Computed values

A substitutional F impurity at the O site (F_O) in orthorhombic ZrPbO₃ (Wyckoff 4g, CN = 2 (Zr) + 1 (Pb), ⟨d⟩ = 2.21 Å) was studied in r²SCAN (remark: this charge state isn't settled), where its Bader charge of the F atom in charge state -3 equals -0.86 e.
Within r²SCAN, an interstitial F atom (Fᵢ) in cubic Dy₂O₃ is found to have a Bader charge of the F atom in charge state +1 of -0.83 e.